{"compound": "gas-phase electron-impact dissociative ionization e + TiCl(NH3) → Ti(NH3)⁺ + Cl + 2e", "method": "r2SCAN-D4//ωB97X-D3(BJ)", "remark": "not checked against measurements; a ground state's spin is unsure", "0 K thermochemical limit for the reaction [eV]": 10.25}